Simulation summary

According to rev-vdW-DF2, the reaction Ru(C6H6)(chd)* → Ru(chd)* + C6H6* on Ru(0001) precovered with 7.5 H per nm² (1.59 nm² cell, chd: 1,3-cyclohexadiene) (remark: this method missed its lab check on clean surfaces' barriers; the path may rise further; only an estimate, as no saddle converged) has a forward activation barrier from the adsorbed reactant of 0.98 eV.

According to rev-vdW-DF2, Al(CH₃)F(ads) → Al(CH₃)(ads) + F(ads) on the Mo(321) surface (remark: this method missed its lab check) has a forward activation barrier from the adsorbed reactant of 0.09 eV.